Calculated properties

The band of the antisymmetric Si-Cl stretch of Cl bonded to Si (2 modes per cell) at the reacting site after the step SiCl2(g) + Cl* → SiCl3* (at a surface Ge atom next to Si) on Si(001)(2×1)-Cl (2.4 nm² per periodic cell) was studied in r²SCAN+rVV10 (remark: the product may have lower forms), where its lowest harmonic frequency in the band equals 581 1/cm, its harmonic wavenumber of the highest mode in the band equals 593 1/cm, its harmonic IR band position for out-of-plane polarization equals 581 1/cm and its harmonic wavenumber for an electric field parallel to the surface equals 589 1/cm.